First-principles data

With r2SCAN shifted to the HSE06 gap, we obtain for TbP5O14 (space group No. 14) (remark: 4f levels left out) an absorption threshold for vertical transitions at α = 1 μm⁻¹ of 8.27 eV, a calculated energy difference ΔE (absorption onset minus band gap) of 0.74 eV, an absorption threshold for vertical transitions at α = 10 μm⁻¹ of 8.68 eV, a direct optical absorption coefficient α at λ = 589 nm of 0.00 per μm and a photovoltaic efficiency limit of a 0.5 μm film from direct optical transitions of 0.0 %.
With r²SCAN, we obtain for MnPt5Ga (space group No. 123) an ε_2 at 3 eV excluding the intraband (Drude) term of 17 and an ε_2 at 5 eV excluding the intraband (Drude) term of 5.9.
Calculations on Ni5Pt7 (space group C2) with HSE yield a calculated E_gap of 0.0 eV.
Calculations on La2CuAu3Ge4 (space group P-4m2) with r²SCAN yield an optical reflectivity R at 450 nm of 52 %, an optical reflectivity R at 550 nm of 53 %, an optical reflectivity R at 633 nm of 53 % and an optical reflectivity R at 650 nm of 53 %.
With r2SCAN with spin–orbit coupling, we obtain for Fe2RhPt (space group No. 139) a magnetocrystalline anisotropy energy per unit volume of -5.08 MJ/m³ and a MAE of -0.86 meV per magnetic atom.
With r²SCAN, we obtain for V2CrFe (space group No. 123) a formation energy of -0.1 eV per atom.
Calculations on Ba2Pd3 (space group No. 64) with r²SCAN yield an EFG tensor eigenvalue V_zz for Ba of -5.83 ×10²¹ V/m², a barium electric field gradient (EFG) asymmetry parameter of 0.84, an absolute value of the nuclear quadrupole coupling constant of barium of 33.3 MHz and a highest ν_NQR(Ba) of 18.5 MHz.
Calculations on Nb3O5 (space group No. 9) with r²SCAN yield an average partial charge on niobium by Bader partitioning of 2.11 e and an average partial charge on oxygen by Bader partitioning of -1.27 e.
With r2SCAN+rVV10, we obtain for Nb2CSe2 (space group R-3m) a modulus of rigidity (G) of 40.0 GPa, a Young's modulus of 100 GPa, a ν of 0.25, a theoretical density of 6.76 g/cm3, a bulk modulus B of 49.7 GPa and a universal anisotropy factor A_U of 8.1.
With r²SCAN, we obtain for the 121Sb Mössbauer spectrum of AuSbO4 (space group Cc) a chemical isomer shift of antimony with respect to InSb of 7.36 mm/s, a quadrupolar coupling constant at the Sb nucleus of 7.70 mm/s, an EFG tensor eigenvalue V_zz for Sb of -17.6 ×10²¹ V/m² and an antimony electric field gradient (EFG) asymmetry parameter of 0.76.
With r2SCAN+rVV10 shifted to the HSE06 gap, we obtain for BaSnS3 (space group No. 62) a calculated energy difference ΔE (absorption onset minus band gap) of 0.40 eV, an absorption threshold for vertical transitions at α = 10 μm⁻¹ of 2.98 eV, a direct optical absorption coefficient α at λ = 589 nm of 1.1 per μm and a photovoltaic efficiency limit of a 0.5 μm film from direct optical transitions of 17.3 %.
Calculations on Sc2MnZnC (space group No. 123) with r²SCAN yield a CIELAB lightness L* of 73, an a* (CIELAB colour) of -3, a b* (CIELAB color) of 0.00 and a CIELAB chroma C* of 3.